Calculated properties

CCHCHC on Ru(0001) | rev-vdW-DF2 | minimum adsorbate–surface C–Ru distance 2.01 angstrom | longest C–C bond in the adsorbed species 1.47 angstrom | length of the C–H bond in the adsorbed state 1.09 angstrom